Computed values

Formula, Symmetry, Case, Functional, Remark, Result
amorphous In-Ga-Zn oxide (In:Ga:Zn = 1:3:6), -, "O atom (bonded to 2 In, 1 Ga and 1 Zn; 2.99 Å from the defect) at an O vacancy (charge 0; the missing O was bonded to 3 In and 1 Zn; nearest metals In at 2.0 Å, Zn at 2.4 Å, In at 2.5 Å, In at 2.5 Å and In at 3.0 Å)", r2SCAN, such values missed their lab check; a learned potential made the glass; it may ionize in a larger cell, quadrupole coupling C_Q of ¹⁷O 1.89 MHz; field-gradient asymmetry η 0.23
a-InGaZnO (In:Ga:Zn = 3:1:2), -, "O atom (neighbours Zn at 1.97 Å (which has 4 O), In at 2.10 Å (6 O), In at 2.19 Å (4 O), In at 2.42 Å (7 O); 3.58 Å from the defect) at an O vacancy (charge 0; the missing O was bonded to 3 In and 1 Ga; nearest metals In at 1.9 Å, In at 2.1 Å, In at 2.3 Å, Ga at 2.9 Å and Zn at 3.3 Å), 1 eV broadening, energy scale calibrated to ZnO's measured peak", r2SCAN with a full core hole, such values missed their lab check; a learned potential made the glass, onset of the O K-edge absorption (where the cross-section reaches 0.25 Mb) 531.25 eV; centroid of the O K-edge absorption (over 528 to 548 eV) 538.41 eV; peak energy of the O K-edge absorption (1st of 4 peaks) 533.7 eV; peak energy of the O K-edge absorption (2nd of 4 peaks) 537.0 eV; peak energy of the O K-edge absorption (3rd of 4 peaks) 541.9 eV; peak energy of the O K-edge absorption (4th of 4 peaks) 547.2 eV
GaAlAs2 (P-4m2) with Be on 12.5% of the Al sites (1.4×10²¹ cm⁻³), -, "ordered alloy, periodic array of neutral dopants, at the undoped r2SCAN lattice, no spin-orbit coupling", LAK on r2SCAN geometries, not checked against measurements, Fermi level below the valence band edge (undoped host with as many holes in jellium) 0.284 eV
"aqueous conversion of [Zr(C4H5NO4)(OH)2(H2O)2] (distorted pentagonal bipyramidal, singlet, ligand bound by 1 amine N and 2 carboxyl O) to [Zr(C4H6NO4)(OH)3(H2O)2] (octahedral, singlet, ligand bound by 1 carboxyl O, protonated at amine N)", -, "balanced by liquid water; ligand, in any protonation state: L-aspartate", PBE0-D3(BJ)/SMD//B3LYP-D4 with no outer waters, not checked against measurements, standard Gibbs energy change at 25 °C 11.5 kJ/mol
the gas-phase dissociative electron attachment e⁻ + Pt(MeCp)HMe2 → Pt(MeCp)Me2⁻ + H, -, -, ωB97M-V//ωB97X-D3(BJ), not checked against measurements, thermochemical threshold energy at 0 K 1.27 eV
post-reaction complex of the gas-phase protolysis Rh(CH3O)2F4 + CH3OH → Rh(CH3O)3F3 + HF, -, quartet, ωB97X-D3(BJ), -, Rh-F distance (bond that the reaction breaks) 3.68 Å; Rh-F Mayer bond order (bond that the reaction breaks) 0.00; H-O distance (bond that the reaction breaks) 3.01 Å; H-O Mayer bond order (bond that the reaction breaks) 0.00; Rh-O distance (bond that the reaction forms) 1.95 Å; Rh-O Mayer bond order (bond that the reaction forms) 0.71
F diffusing along the Ir(111)/TiN(111) CSL interface (N termination), -, "matched at 16:13 surface cells, rotated by 13.9°, TiN strained by 0.8% and 0.8%", r2SCAN, this method missed its lab check; an idealized interface, segregation energy from its most stable site in bulk Ir (negative if bound) -3.37 eV
beta-Ga2O3, C2/m, "In on Ga's site next to Zr on Ga's site, charge +1, on the Ga site with 6 O at 1.94 to 2.07 Å, atom: Zr with 6 O at 2.02 to 2.19 Å, part of the defect", r2SCAN ΔSCF, "such values missed their lab check, which had only other elements", core-level Zr 3d binding-energy shift (relative to Zr on Ga's site at charge +1) 0.00 eV; initial-state part of the Zr 3d shift (relative to Zr on Ga's site at charge +1) 0.01 eV; final-state (screening) part of the Zr 3d shift (relative to Zr on Ga's site at charge +1) -0.01 eV
a-SiBCN containing 8 at.% H (Si28B24N54C8H10 cell), -, "reaction B-N + CH3OH → B-OCH3 + H-N of one molecule with one B-N bond, at one 1.44 Å bond picked as typical, with the attacked B bonded to 2 N and 1 C, and the leaving N to 2 B and 1 Si at angles of 117° and 121° to the bond", r2SCAN on r2SCAN+rVV10 geometries, not checked against measurements; the glass is a bond-switching model; other bonds change too; this glass's gap and easiest reactions may be those of defects; counted from a lower form of the glass, energy of the molecule beside the bond before it reacts (relative to the free gas and the empty glass) -0.22 eV
decomposition of *CCC to *C2 and *C on O-modified Ru(10-15) (O adatom coverage 14.8 nm⁻²), -, 1.35 nm² cell, r2SCAN+rVV10//rev-vdW-DF2, "not checked against measurements; the surface itself rearranges; the layer rearranges into a higher form than its reference, and a lower one may exist; the search may have missed a lower arrangement of the layer", reaction energy (each species adsorbed separately) -0.74 eV
monoclinic ZrO2, P21/c, "Se on O's site, on the O site with 4 Zr neighbours at a mean 2.21 Å, net spin 0 μB at charge +6 and 1 μB at charge +5, in a metastable form at charge +6", DD-r2SCAN, it has rearranged away from the named sites; one charge is never the lowest (negative U); an unsure charge correction; such values missed their lab check, vertical emission energy if radiative (electron capture at charge +6) 1.65 eV
amorphous GaZnO_x (Ga/Zn = 5/1), -, "Ga atom (bonded to 4 O; 3.52 Å from the defect) at an O vacancy holding one H (charge +1; as H on metal; the missing O was bonded to 2 Ga and 1 Zn; nearest metals Ga at 2.0 Å, Ga at 2.0 Å, Zn at 2.6 Å, Ga at 3.1 Å and Ga at 3.3 Å)", HSE06 on r2SCAN geometries, "such values missed their lab check; a learned potential made the glass; the sign means little, as η is near 1", quadrupole coupling C_Q of ⁷¹Ga -10.1 MHz